When Si-O bond breaking by H2O, with assistance from NH₃, in the water-solvated Si(OSiH₃)₃-OH cluster model of SiO₂ (3 further explicit waters, etchant at 1 mol/L, associative path) is calculated with r2SCAN-D4/SMD//B3LYP-D4 (remark: this method missed its lab check; a structure keeps a stray imaginary mode), the Gibbs free energy of the third intermediate (adduct) relative to the separated reactants at 25 °C is 43.8 kJ/mol.
We ran ωB97M-V/SMD//B3LYP-D4 on the reaction in water of the H₂PO₄⁻ anion with the silicon nitride model compound Si(NH₂)₂(OH)-N(SiH₃)₂ to break the Si–N bond (3 further explicit waters, etchant at 1 mol/L, associative path) (remark: this method missed its lab check) and found that its Gibbs free energy of the third intermediate (adduct) relative to the separated reactants at 25 °C is 13.1 kJ/mol, its ΔG(isolated reactants → Si–N cleavage TS4) at 25 °C is 14.6 kJ/mol and its free energy of the product complex with respect to the isolated reactants at 25 °C is -9.8 kJ/mol.
When aqueous-phase Si–N bond cleavage by H2O in the silicon nitride model cluster SiF₃-N(SiH₃)₂ (2 further explicit waters, in pure water, associative path) is calculated with LC-ωPBE-D3(BJ)/SMD//B3LYP-D4 (remark: this method missed its lab check), the Gibbs free energy of the third intermediate (adduct) relative to the separated reactants at 25 °C is 14.3 kJ/mol, the free energy of TS4 (2 hydrogen transfers) relative to the isolated reactants at 25 °C is 33.9 kJ/mol, the G_rel of the 4th intermediate (adduct, 25 °C, separated reactants as reference) is 5.2 kJ/mol, the free energy of TS5 (Si-N bond breaking) at 25 °C with respect to the separated reactants is 13.3 kJ/mol and the free energy of the product complex with respect to the isolated reactants at 25 °C is -18.1 kJ/mol.
When aqueous-phase Si-N cleavage by HF + HCl in Si(NH₂)₂(OH)-NH₂ (SiN cluster model) (3 further explicit waters, etchant at 1 mol/L, its parts already together, associative path) is calculated with ωB97M-V/SMD//B3LYP-D4 (remark: this method missed its lab check), the Gibbs free energy of the third intermediate (adduct) relative to the separated reactants at 25 °C is -97.3 kJ/mol, the free energy ΔG at 25 °C of transition state 4 (formation of the Si-F bond) relative to the free reactants is -76.6 kJ/mol, the G_rel of the 4th intermediate (adduct, 25 °C, separated reactants as reference) is -170.9 kJ/mol, the free energy of TS5 (Si-N bond breaking) at 25 °C with respect to the separated reactants is -134.7 kJ/mol and the free energy of the product complex with respect to the isolated reactants at 25 °C is -173.2 kJ/mol.
When aqueous Si–N cleavage of the Si(NHSiH₃)₂(NH₂)-NHSiH₃ cluster model of SiN_x with water as the reactant and NH₃ as the promoter (3 further explicit waters, etchant at 1 mol/L, associative path) is calculated with LC-ωPBE-D3(BJ)/SMD//B3LYP-D4 (remark: this method missed its lab check), the Gibbs free energy of the third intermediate (adduct) relative to the separated reactants at 25 °C is 54.8 kJ/mol, the G_rel of the 4th intermediate (adduct, 25 °C, separated reactants as reference) is 40.4 kJ/mol, the free energy of TS5 (Si-N bond breaking) at 25 °C with respect to the separated reactants is 45.7 kJ/mol and the free energy of the product complex with respect to the isolated reactants at 25 °C is -15.5 kJ/mol.
When aqueous-phase scission of the silicon–oxygen bond in SiF₃-OSi(OH)₃ (a molecular model for SiO₂) by the HF₂⁻ ion (1 further explicit water, etchant at 1 mol/L, associative path) is calculated with LC-ωPBE-D3(BJ)/SMD//B3LYP-D4 (remark: this method missed its lab check; with so few waters the separated reactants lie too high, so the etchant seems too reactive), the Gibbs free energy of the third intermediate (adduct) relative to the separated reactants at 25 °C is -36.1 kJ/mol, the ΔG(isolated reactants → Si–O cleavage TS4) at 25 °C is -17.0 kJ/mol and the free energy of the product complex with respect to the isolated reactants at 25 °C is -39.0 kJ/mol.
We ran ωB97M-V/C-PCM//B3LYP-D4 on aqueous-phase silicon–oxygen bond scission by H₂F₃⁻ in silicon oxynitride modeled as the Si(NH₂)(OH)₂-OSiH₃ cluster (3 further explicit waters, etchant at 1 mol/L, associative path) (remark: this method missed its lab check) and found that its Gibbs free energy of the third intermediate (adduct) relative to the separated reactants at 25 °C is -15.9 kJ/mol, its ΔG(isolated reactants → Si–O cleavage TS4) at 25 °C is 2.6 kJ/mol and its free energy of the product complex with respect to the isolated reactants at 25 °C is -29.4 kJ/mol.
When the aqueous cleavage of the Si-N bond of Si(NHSiH3)F2-NHSiH3 (a cluster model of silicon nitride) by HF2⁻ (3 further explicit waters, etchant at 1 mol/L, associative path) is calculated with LC-ωPBE-D3(BJ)/SMD//B3LYP-D4 (remark: this method missed its lab check), the Gibbs free energy of the third intermediate (adduct) relative to the separated reactants at 25 °C is 4.2 kJ/mol.
We ran r2SCAN-D4/SMD//B3LYP-D4 on the aqueous cleavage of the Si-O bond of Si(NH2)(OH)2-OSiH3 (a cluster model of silicon oxynitride) by HO2⁻ (keeping its O-O bond) (3 further explicit waters, etchant at 1 mol/L, associative path) (remark: this method missed its lab check) and found that its Gibbs free energy of the third intermediate (adduct) relative to the separated reactants at 25 °C is -5.1 kJ/mol, its ΔG(isolated reactants → Si–O cleavage TS4) at 25 °C is 27.6 kJ/mol and its free energy of the product complex with respect to the isolated reactants at 25 °C is -35.9 kJ/mol.
When the aqueous cleavage of the Si-O bond of Si(OSi(OH)3)F2-OSi(OH)3 (a cluster model of SiO2) by acid hydrolysis with H3O⁺ (3 further explicit waters, etchant at 1 mol/L, associative path) is calculated with r2SCAN-D4/SMD//B3LYP-D4 (remark: this method missed its lab check; probably too high, as the hydronium must stay beside the bond), the Gibbs free energy of the third intermediate (adduct) relative to the separated reactants at 25 °C is 67.2 kJ/mol, the ΔG(isolated reactants → Si–O cleavage TS4) at 25 °C is 70.4 kJ/mol and the free energy of the product complex with respect to the isolated reactants at 25 °C is 41.8 kJ/mol.
When acid hydrolysis of the Si–N bond in the silicon nitride cluster model Si(NHSiH₃)₂F-NHSiH₃ by H₃O⁺ in aqueous solution (3 further explicit waters, etchant at 1 mol/L, associative path) is calculated with LC-ωPBE-D3(BJ)/SMD//B3LYP-D4 (remark: this method missed its lab check), the Gibbs free energy of the third intermediate (adduct) relative to the separated reactants at 25 °C is 32.0 kJ/mol and the G_rel of the 4th intermediate (adduct, 25 °C, separated reactants as reference) is 6.2 kJ/mol.
We ran DLPNO-CCSD(T)/CBS//B3LYP-D4 plus ωB97M-V/SMD solvation on Si-O bond breaking by H2O, with assistance from H₃PO₄, in the water-solvated Si(OH)₃-OSiH₃ cluster model of SiO₂ (3 further explicit waters, etchant at 1 mol/L, associative path) (remark: this method missed its lab check) and found that its Gibbs free energy of the third intermediate (adduct) relative to the separated reactants at 25 °C is 77.7 kJ/mol.
When Si-N bond breaking by H₃PO₄ + H₃O⁺ (aqueous, SiO_xN_y cluster model Si(OSiH₃)(NH₂)₂-NHSiH₃) (3 further explicit waters, etchant at 1 mol/L, its parts already together, associative path) is calculated with ωB97M-V/C-PCM//B3LYP-D4 (remark: this method missed its lab check), the Gibbs free energy of the third intermediate (adduct) relative to the separated reactants at 25 °C is -63.0 kJ/mol, the ΔG(isolated reactants → Si–O cleavage TS4) at 25 °C is -39.1 kJ/mol, the G_rel of the 4th intermediate (adduct, 25 °C, separated reactants as reference) is -57.1 kJ/mol, the Gibbs free energy of TS5 (H transfer) relative to the separated reactants at 25 °C is -53.2 kJ/mol, the Gibbs free energy of the fifth intermediate (adduct) relative to the separated reactants at 25 °C is -52.4 kJ/mol and the Gibbs energy of the sixth transition state relative to the separated reactants (Si-O forms, 25 °C) is -21.9 kJ/mol.
We ran ωB97M-V/SMD//B3LYP-D4 on NH₃-mediated Si–O bond scission in the SiO₂ model cluster Si(OSiH₃)₃-OH in water (3 further explicit waters, etchant at 1 mol/L, associative path) (remark: this method missed its lab check; a structure keeps a stray imaginary mode) and found that its Gibbs free energy of the third intermediate (adduct) relative to the separated reactants at 25 °C is 98.3 kJ/mol.
When acid hydrolysis of the Si–N bond in the silicon nitride cluster model Si(NH₂)₂(OH)-NHSiH₃ by H₃O⁺ in aqueous solution (1 further explicit water, etchant at 1 mol/L, associative path) is calculated with LC-ωPBE-D3(BJ)/SMD//B3LYP-D4 (remark: this method missed its lab check; with so few waters the separated reactants lie too high, so the etchant seems too reactive), the Gibbs free energy of the third intermediate (adduct) relative to the separated reactants at 25 °C is -74.8 kJ/mol, the ΔG(isolated reactants → Si–N cleavage TS4) at 25 °C is -52.6 kJ/mol and the free energy of the product complex with respect to the isolated reactants at 25 °C is -130.6 kJ/mol.
We ran LC-ωPBE-D3(BJ)/SMD//B3LYP-D4 on the aqueous cleavage of the Si-O bond of SiF3-OSi(OH)3 (a cluster model of SiO2) by H3PO4 (4 further explicit waters, etchant at 1 mol/L, associative path) (remark: this method missed its lab check) and found that its Gibbs free energy of the third intermediate (adduct) relative to the separated reactants at 25 °C is 14.8 kJ/mol, its G_rel of the 4th intermediate (adduct, 25 °C, separated reactants as reference) is 31.8 kJ/mol and its free energy of the product complex with respect to the isolated reactants at 25 °C is 15.9 kJ/mol.
When the reaction of TiF₃-NHTi(OH)₃ (a model cluster for the oxidized titanium nitride surface) with H₂O₂ in water that breaks the Ti–N bond without O–O cleavage (3 further explicit waters, etchant at 1 mol/L, a path on which the metal first binds the new group) is calculated with LC-ωPBE-D3(BJ)/SMD//B3LYP-D4 (remark: this method missed its lab check; includes the metal's uptake of water; the metal may hold too few waters; forms with a further bridge, which can be much lower, were left out), the Gibbs free energy of the third intermediate (bond intact, new non-water ligand on the metal) relative to the separated reactants at 25 °C is -98.3 kJ/mol, the ΔG(isolated reactants → Ti–N cleavage TS4) at 25 °C is -76.7 kJ/mol and the free energy of the product complex with respect to the isolated reactants at 25 °C is -172.9 kJ/mol.
We ran ωB97M-V/SMD//B3LYP-D4 on aqueous-phase silicon–oxygen bond scission by H₂F₃⁻ in silicon oxynitride modeled as the Si(NH₂)₃-OSiH₃ cluster (3 further explicit waters, etchant at 1 mol/L, associative path) (remark: this method missed its lab check) and found that its Gibbs free energy of the third intermediate (adduct) relative to the separated reactants at 25 °C is -53.0 kJ/mol, its Gibbs energy ΔG of the fourth TS (silicon–oxygen bond cleavage and hydrogen transfer) relative to the separate reactants at 25 °C is -6.2 kJ/mol and its free energy of the product complex with respect to the isolated reactants at 25 °C is -46.0 kJ/mol.
When the Si(NHSiH₃)₂(NH₂)-NHSiH₃ + NH₄⁺/HF₂⁻ reaction in water (Si–N cleavage, silicon nitride cluster model) (3 further explicit waters, etchant at 1 mol/L, its parts already together, associative path) is calculated with PBE0-D3(BJ)/SMD//B3LYP-D4 (remark: this method missed its lab check), the Gibbs free energy of the third intermediate (adduct) relative to the separated reactants at 25 °C is 0.3 kJ/mol, the ΔG(isolated reactants → Si–N cleavage TS4) at 25 °C is 11.8 kJ/mol and the free energy of the product complex with respect to the isolated reactants at 25 °C is -38.9 kJ/mol.